DFT results

formula; space group; case; theory; result
LaScPd2; P4/mmm; -; MGGAC; "D(E) averaged from about 0.2 eV below to about 0.2 eV above EF 0.919 states/eV per atom; avg. Fermi velocity vF 4.290 10⁵ m/s"
orthorhombic Ti3Sn; -; -; MS1; D(E) averaged from about 0.2 eV below to about 0.2 eV above EF 0.912 states/eV per atom
InGa3; -; thin film exposing the (100) face, film thickness ca. 8 Å, Miller indices {110} in the underlying tetragonal lattice, Pd substitution at the outermost Ga positions; HSE06 hybrid DFT; D(E) averaged from about 0.2 eV below to about 0.2 eV above EF 0.335 states/eV per atom
BaCu2Al; -; (11-20) film, about 13 Å thick (on the ordered crystal's own axes), with La for the outermost Ba; HSE06 hybrid DFT; D(E) averaged from about 0.2 eV below to about 0.2 eV above EF 0.568 states/eV per atom